Calculated properties

Crystal; Symmetry; Case; Functional; Lattice constant a [Å]; Lattice constant c [Å]; Mean distance from the doped site to its 6 nearest neighbours [Å]; Change in volume per atom [%]
rhombohedral ZrHf₂CN; #160; point defect O_{N}, 1 out of 7; GGA-PBE; 3.281; 23.58; 2.335; -0.145